First-principles data

Within HSE06, NaRuBi2O6 (P2_1/c, no. 14) (remark: not the ground state) is found to have a shortest distance between two atoms of 1.931 Å.